{"compound": "strontium cyanamide (01-12) (R-3m)/barium titanate (110) (P4mm) junction", "method": "r2SCAN+rVV10", "work per unit area to separate the interface into two free surfaces [J/m2]": 1.36, "shortest nearest-neighbor distance across the interface [angstrom]": 2.25, "interface dipole potential [eV]": -1.21}
{"compound": "Cu3Al (100) (Pmmn)/tungsten (110) (Im-3m) junction", "method": "r2SCAN+rVV10", "work per unit area to separate the interface into two free surfaces [J/m2]": 4.19, "shortest nearest-neighbor distance across the interface [angstrom]": 2.49, "work function of the film minus that of the substrate [eV]": -0.103}
{"compound": "Pnma NiSi(011) on Fdd2 Ba3P4(010)", "method": "r2SCAN+rVV10", "remark": "this method failed a lab check: work of separation", "work per unit area to separate the interface into two free surfaces [J/m2]": 1.30}
{"compound": "aluminum nitride (10-10) (P6_3mc)/MgMoN2 (10-10) (P6_3/mmc) junction", "method": "r2SCAN+rVV10", "work per unit area to separate the interface into two free surfaces [J/m2]": 1.36, "shortest nearest-neighbor distance across the interface [angstrom]": 2.34, "interface dipole potential [eV]": -0.129}
{"compound": "indium (101) (I4/mmm)/cobalt disilicide (111) (Fm-3m) junction", "method": "r2SCAN+rVV10", "work per unit area to separate the interface into two free surfaces [J/m2]": 1.76, "shortest nearest-neighbor distance across the interface [angstrom]": 2.60, "work function of the film minus that of the substrate [eV]": -1.25}
{"compound": "LaGa2 (0001) (P6/mmm)/molybdenum dioxide (10-1) (P2_1/c) junction", "method": "r2SCAN+rVV10", "work per unit area to separate the interface into two free surfaces [J/m2]": 2.85, "shortest nearest-neighbor distance across the interface [angstrom]": 2.18, "work function of the film minus that of the substrate [eV]": -1.39}
{"compound": "Pbam Ca2SnO4(010) on P63/mmc WSe2(0001)", "method": "r2SCAN+rVV10", "work per unit area to separate the interface into two free surfaces [J/m2]": 0.492, "shortest nearest-neighbor distance across the interface [angstrom]": 3.07, "interface dipole potential [eV]": -0.423}
{"compound": "strontium zirconate (100) (Pm-3m)/barium orthostannate (001) (I4/mmm) junction", "method": "r2SCAN+rVV10", "work per unit area to separate the interface into two free surfaces [J/m2]": 2.57, "shortest nearest-neighbor distance across the interface [angstrom]": 2.12, "interface dipole potential [eV]": 1.12}
{"compound": "calcium orthostannate (101) (Pbam)/tin dioxide (100) (P4_2/mnm) junction, fit 2", "method": "r2SCAN+rVV10", "work per unit area to separate the interface into two free surfaces [J/m2]": 1.39, "shortest nearest-neighbor distance across the interface [angstrom]": 2.07, "interface dipole potential [eV]": -2.08}
{"compound": "Pnma CaH2(100) on R-3m SrNiF6(10-10)", "method": "r2SCAN+rVV10", "work per unit area to separate the interface into two free surfaces [J/m2]": 2.70, "shortest nearest-neighbor distance across the interface [angstrom]": 2.22, "interface dipole potential [eV]": -1.85}
{"compound": "beryllium (0001) (P6_3/mmc)/copper gallium sulfide (101) (I-42d) junction", "method": "r2SCAN+rVV10", "remark": "this method failed a lab check: work of separation", "work per unit area to separate the interface into two free surfaces [J/m2]": 1.25}
{"compound": "molybdenum dioxide (100) (P4_2/mnm)/ditantalum nitride (10-10) (P-31m) junction", "method": "r2SCAN+rVV10", "work per unit area to separate the interface into two free surfaces [J/m2]": 3.45, "shortest nearest-neighbor distance across the interface [angstrom]": 2.00, "work function of the film minus that of the substrate [eV]": 2.07}
{"compound": "P21/m PbTi3O7(100) on R-3c LaAlO3(10-14)", "method": "r2SCAN+rVV10", "work per unit area to separate the interface into two free surfaces [J/m2]": 1.31, "shortest nearest-neighbor distance across the interface [angstrom]": 1.87, "interface dipole potential [eV]": -1.04}
{"compound": "tantalum dioxide (100) (P4_2/mnm)/Nb2B3 (010) (Cmcm) junction", "method": "r2SCAN+rVV10", "work per unit area to separate the interface into two free surfaces [J/m2]": 2.40, "shortest nearest-neighbor distance across the interface [angstrom]": 2.02, "work function of the film minus that of the substrate [eV]": 0.431}
{"compound": "indium phosphide (110) (F-43m)/sodium tetrafluoroaluminate (010) (Cmcm) junction", "method": "r2SCAN+rVV10", "work per unit area to separate the interface into two free surfaces [J/m2]": 0.200, "shortest nearest-neighbor distance across the interface [angstrom]": 3.06, "interface dipole potential [eV]": 0.282}
{"compound": "zinc telluride (100) (F-43m)/bismuth oxybromide (001) (P4/nmm) junction", "method": "r2SCAN+rVV10", "work per unit area to separate the interface into two free surfaces [J/m2]": 0.193, "shortest nearest-neighbor distance across the interface [angstrom]": 3.40, "interface dipole potential [eV]": 0.183}
{"compound": "dinickel silicide (001) (Pnma)/distrontium germanide (100) (Pnma) junction", "method": "r2SCAN+rVV10", "remark": "this method failed a lab check: work of separation", "work per unit area to separate the interface into two free surfaces [J/m2]": 1.84}
{"compound": "tungsten (110) (Im-3m)/Sr2PdO3 (001) (Immm) junction", "method": "r2SCAN+rVV10", "remark": "this method failed a lab check: work of separation", "work per unit area to separate the interface into two free surfaces [J/m2]": 1.60}
{"compound": "zirconium (0001) (P6_3/mmc)/diiridium phosphide (100) (Fm-3m) junction", "method": "r2SCAN+rVV10", "work per unit area to separate the interface into two free surfaces [J/m2]": 6.40, "shortest nearest-neighbor distance across the interface [angstrom]": 2.59, "work function of the film minus that of the substrate [eV]": -0.749}
{"compound": "thorium mononitride (100) (Fm-3m)/zinc monoarsenide (100) (Pbca) junction", "method": "r2SCAN+rVV10", "remark": "this method failed a lab check: work of separation", "work per unit area to separate the interface into two free surfaces [J/m2]": 1.56}
{"compound": "niobium diarsenide (10-1) (C2/m)/ditantalum silicide (112) (I4/mcm) junction", "method": "r2SCAN+rVV10", "work per unit area to separate the interface into two free surfaces [J/m2]": 2.72, "shortest nearest-neighbor distance across the interface [angstrom]": 2.44, "work function of the film minus that of the substrate [eV]": 1.18}
{"compound": "VNi3 (001) (I4/mmm)/magnesium tantalate (101) (P4_2/mnm) junction", "method": "r2SCAN+rVV10", "remark": "this method failed a lab check: work of separation", "work per unit area to separate the interface into two free surfaces [J/m2]": 1.93}
{"compound": "baddeleyite-structured hafnium oxide (001)–tantalum (110) interface", "method": "r2SCAN+rVV10", "remark": "this method failed a lab check: a work of adhesion's change between two substrates", "reversible work per unit area to separate the interface into two free surfaces [J/m2]": 2.44, "min(W_sep, 2γ_metal) [J/m2]": 2.44, "wetting angle [deg]": 98.4}
{"compound": "tin (110) (I4_1/amd)/platinum digermanide (101) (Pnnm) junction, fit 2", "method": "r2SCAN+rVV10", "work per unit area to separate the interface into two free surfaces [J/m2]": 1.63, "shortest nearest-neighbor distance across the interface [angstrom]": 2.66, "work function of the film minus that of the substrate [eV]": -0.178}
{"compound": "ditungsten carbide (111)–copper (111) interface", "method": "r2SCAN+rVV10", "reversible work per unit area to separate the interface into two free surfaces [J/m2]": 3.11, "min(W_sep, 2γ_metal) [J/m2]": 3.11, "wetting angle [deg]": 47.2, "interfacial distance [angstrom]": 1.63}
{"compound": "lead (111) (Fm-3m)/cuprous oxide (111) (Pn-3m) junction", "method": "r2SCAN+rVV10", "remark": "this method failed a lab check: work of separation", "work per unit area to separate the interface into two free surfaces [J/m2]": 1.21}
{"compound": "thallium iodide (001) (Cmcm)/Ba2ZrS4 (001) (I4/mmm) junction", "method": "r2SCAN+rVV10", "work per unit area to separate the interface into two free surfaces [J/m2]": 0.447, "shortest nearest-neighbor distance across the interface [angstrom]": 2.84, "interface dipole potential [eV]": 1.12}
{"compound": "PrMg (110) (Pm-3m)/strontium uranate (11-20) (R-3m) junction", "method": "r2SCAN+rVV10", "remark": "this method failed a lab check: work of separation", "work per unit area to separate the interface into two free surfaces [J/m2]": 2.82}
{"compound": "tin (101) (I4_1/amd)/tantalum monoboride (001) (Cmcm) junction", "method": "r2SCAN+rVV10", "work per unit area to separate the interface into two free surfaces [J/m2]": 2.62, "shortest nearest-neighbor distance across the interface [angstrom]": 2.28, "work function of the film minus that of the substrate [eV]": 0.762}
{"compound": "AuSn (10-11) (P6_3/mmc)/Ag2GeS3 (100) (Cmc2_1) junction", "method": "r2SCAN+rVV10", "remark": "this method failed a lab check: work of separation", "work per unit area to separate the interface into two free surfaces [J/m2]": 0.730}
{"compound": "ruthenium diarsenide (010) (Pnnm)/alumina (11-23) (R-3c) junction, fit 2", "method": "r2SCAN+rVV10", "work per unit area to separate the interface into two free surfaces [J/m2]": 0.835, "shortest nearest-neighbor distance across the interface [angstrom]": 1.90, "interface dipole potential [eV]": 0.569}
{"compound": "cobalt chromite (111) (Fd-3m)/beryllium carbide (111) (Fm-3m) junction", "method": "r2SCAN+rVV10", "work per unit area to separate the interface into two free surfaces [J/m2]": 1.23, "shortest nearest-neighbor distance across the interface [angstrom]": 1.53, "interface dipole potential [eV]": 1.05}